First-principles data

Q: What does r2SCAN give for gallium monoxide (Immm, no. 71)?
A: The 44 component of the elastic stiffness tensor in Voigt notation is 54.9 GPa, the 55 component of the elastic stiffness tensor in Voigt notation is 38.3 GPa and the 66 component of the elastic stiffness tensor in Voigt notation is 128 GPa.

Q: What does HSE06 give for K2CuCl3F (Amm2, no. 38)?
A: The theoretical electronic band gap is 3.14 eV.